| formula | case | functional | remark | ⁶⁷Zn C_Q [MHz] | electric-field-gradient (EFG) asymmetry η |
|---|---|---|---|---|---|
| InGaZnO4 in the amorphous state | Zn atom (bonded to 4 O at 1.94 to 2.07 Å), defect-free, melt-quenched sample 6 | r²SCAN | such values missed their lab check; a learned potential made the glass | 39.7 | 0.35 |